Calculated properties

crystal; space group; system; functional; remark; result
clean Ta(110); -; "surface Ta atom (bonded to 14 Ta, and to N of the adsorbate; 2.2 Å below the adsorbate-free surface's top heavy atom) beside adsorbed atomic N, coverage 0.81 per nm²"; r2SCAN+rVV10; -; "shortest Ta-Ta bond distance 2.85 Å; longest Ta–Ta bond length 3.37 Å; surface–adsorbate Ta–N bond length 2.43 Å"
zinc-blende SiGe; F-43m; P on Ge's site next to P on Si's site, an ordered alloy, charge +1, C3v symmetry, local vibrational mode: the only one, 2-fold degenerate; r2SCAN; -; "ν_harm 437 1/cm; harmonic mode frequency ω (64-site supercell, Brillouin zone sampled at one point) 440 1/cm"
amorphous In-Zn-O with In:Zn = 2:1; -; "In atom (bonded to 5 O; 3.16 Å from the defect) at an O vacancy (charge 0; the missing O was bonded to 3 In; nearest metals In at 1.7 Å, In at 2.3 Å, In at 2.5 Å, In at 3.0 Å and In at 3.2 Å)"; r2SCAN; "such values missed their lab check, which had only other elements; a learned potential made the glass; the structure isn't a minimum in HSE06"; "C_Q(¹¹⁵In) 333 MHz; asymmetry parameter η of the electric field gradient tensor 0.20"
PF3/Rh(100) adsorption system; -; -; RPBE//rev-vdW-DF2; the same calculation in rev-vdW-DF2 missed its lab check; "adsorption energy E_ads (negative = bound) -1.27 eV; formation energy relative to HF(g), PH3(g) and H2(g) -2.28 eV"
cubic ordered AlSb0.125As0.875; No. 216; Cr at the Al position (CrAl), an ordered alloy, on the 16e site with 3 As + 1 Sb neighbours at a mean 2.49 Å; r2SCAN with HSE06 band edges; this method missed its lab check; "max. stable charge state q 1 e; minimum stable charge q_min -1 e"
bare m-ZrO2(-111) surface; -; "surface Zr atom (bonded to 6 O, and to F of the adsorbate; 0.9 Å below the adsorbate-free surface's top heavy atom; one of 2 alike) beside intact adsorbed octafluorocyclobutane, coverage 0.75 per nm²"; r2SCAN ΔSCF on r2SCAN+rVV10 geometries; "its lab check passed, but had no case like this; less sure for a transition metal in a compound"; "ΔE_B(Zr 3d5/2) relative to the substrate line -0.04 eV; initial-state part of BE(Zr 3d5/2) − BE(substrate Zr 3d5/2) -0.17 eV; final-state component of the Zr 3d5/2 CLS (referenced to the substrate line) 0.13 eV"
non-crystalline Na2Si2O5; -; one H2O molecule, at one cell's bottleneck, in a ring of 4 Na, 2 Si and 6 O atoms, centred 0.4 Å from the nearest atom of the undisturbed glass, closest contact H to O 1.60 Å; r2SCAN+rVV10; "a learned potential made the glass; bonds of the glass change; for the intact gas, which may also react with the glass; a lower path may be missing"; "length of the diffusive jump over the energy barrier 3.9 Å; largest net host-atom displacement for the hop across the barrier 2.1 Å; barrier height of that single hop above the higher of its two minima, at coarser numerical settings 0.55 eV; diffusion barrier of that individual hop from its more stable site, with coarser settings 1.27 eV"
amorphous InGaZnO_x (In/Ga/Zn molar ratio 3/2/1); -; "O atom (bonded to 2 In and 2 Ga; 3.90 Å from the defect) at interstitial H (charge +1; as a hydroxyl; nearest metals Zn at 2.3 Å, Ga at 2.4 Å, In at 2.6 Å, Ga at 3.0 Å and In at 3.0 Å)"; LAK on r2SCAN geometries; "such values missed their lab check; a learned potential made the glass"; electric quadrupole coupling constant C_Q of the O-17 nucleus -1.90 MHz
wurtzite-type Al0.86B0.14N(0001) capacitor with V-terminated VN(111) electrodes at zero bias; -; 8 cation planes thick, ordered alloy with zigzag chains of the rarer cation, rock-salt VN strained to fit the film, single domain, planes counted from the interface that the polarization points away from; r2SCAN+rVV10; "not checked against measurements; an interface reacted"; "DOS at the Fermi level in cation layer 1 0.013 per eV per cation; DOS at the Fermi level in cation layer 2 0.00094 per eV per cation; DOS at the Fermi level in cation layer 3 0.00011 per eV per cation; DOS at the Fermi level in cation layer 4 1.6e-05 per eV per cation; DOS at the Fermi level in cation layer 5 2.9e-05 per eV per cation; DOS at the Fermi level in cation layer 6 0.00030 per eV per cation"
α-quartz SiO2; P3221; Sn on Si's site next to interstitial O, in its lowest form at each charge; HSE06; not checked against measurements; "algebraically smallest eigenvalue of P_ij, the elastic dipole tensor, in the 0 charge state (positive if the crystal expands) 0.6 eV; middle principal value of the elastic dipole tensor P_ij at q = 0 (positive = expands the crystal) 5.8 eV; P_1 in the 0 charge state (elastic dipole principal values ordered P_1 ≥ P_2 ≥ P_3, positive for dilatation of the crystal) 9.3 eV"
amorphous In-Ga-O with In:Ga = 1:1; -; "O atom (neighbours Ga at 1.87 Å (which has 5 O), Ga at 2.11 Å (3 O), In at 2.23 Å (6 O), In at 2.30 Å (5 O); 2.84 Å from the defect) at an O vacancy holding one H (charge -1; as H on metal; the missing O was bonded to 3 In and 1 Ga; nearest metals Ga at 1.9 Å, In at 2.4 Å, In at 2.6 Å, In at 2.7 Å and In at 3.1 Å)"; HSE06 ΔSCF on r2SCAN geometries; "not checked against measurements; a learned potential made the glass; it may ionize in a larger cell; metals trap two of the electrons, and in HSE06 such forms are almost never as stable as charge +1; includes a lasting rearrangement of the glass; without the cell's charged background, about 0.2 eV higher per unit of positive charge"; O 1s core-level shift (CLS) from the mean O binding energy in the pristine film 0.30 eV
V-doped InGaZnO4 (R3m, 11.1% of Zn sites substituted, 1.4×10²¹ cm⁻³); -; crystal with Ga and Zn in separate layers, periodic array of neutral dopants, at the undoped r2SCAN lattice, no spin-orbit coupling; HSE06 on r2SCAN geometries; not checked against measurements; Fermi level position above the CBM 1.338 eV